Calculated properties

Task: estimate the r2SCAN result for a monolayer of SnS-type Sn2SSe whose upper sublayer holds Sn and S and whose lower sublayer holds Sn and Se (in a form that is relaxed from a start with the two planes slid opposite ways, and the metals close together between the chalcogens, on the polar form's lattice) (remark: not checked against measurements).
Answer: energy relative to the polar form 209.71 meV per 4-atom cell

Q: What does LDA give for monolayer GeTe in the SnS structure (in a form with the polar displacement along the diagonal, on its own relaxed lattice) (remark: not checked against measurements; the gap closes, so it's sensitive to the k-mesh)?
A: The energy relative to the polar form is 2.59 meV per 4-atom cell.

Q: What does PBEsol give for an SnS-type monolayer of Si2SSe (Si and S above, Si and Se below) (in a form with the polar displacement along the diagonal, on its own relaxed lattice) (remark: not checked against measurements; the gap closes away from the polar form, so it's sensitive to the k-mesh; the gap closes, so it's sensitive to the k-mesh)?
A: The energy relative to the polar form is 36.83 meV per 4-atom cell.

Task: estimate the r2SCAN+rVV10 result for 2D SiGeTe2 (SnS prototype), top Si+Te, bottom Ge+Te (in a form with no polar shift, on the polar form's lattice) (remark: not checked against measurements; the gap closes away from the polar form, so it's sensitive to the k-mesh; the gap closes, so it's sensitive to the k-mesh).
Answer: energy relative to the polar form 146.84 meV per 4-atom cell

Task: estimate the r2SCAN+rVV10 result for monolayer GeS in the SnS structure (at +4% biaxial strain, in a form that is relaxed from a start with the two planes slid opposite ways, and the metals close together between the chalcogens, on the polar form's lattice) (remark: not checked against measurements).
Answer: energy relative to the polar form 13.62 meV per 4-atom cell

Q: What does PBEsol give for SnS-structured monolayer SnSiSeTe with Si and Te uppermost and Sn and Se lowermost (in a form with no polar shift, on its own relaxed lattice) (remark: not checked against measurements; the gap closes, so it's sensitive to the k-mesh)?
A: The energy relative to the polar form is 12.65 meV per 4-atom cell.

Q: What does LDA give for SnS-structured monolayer PbSnSeTe with Sn and Se uppermost and Pb and Te lowermost (in a form with no polar shift, on the polar form's lattice) (remark: not checked against measurements)?
A: The energy relative to the polar form is 36.91 meV per 4-atom cell.